Li2Cu2SiTe3Se (space group #8)
functional: HSE06 with spin-orbit coupling
calculated Eg: 0.14 eV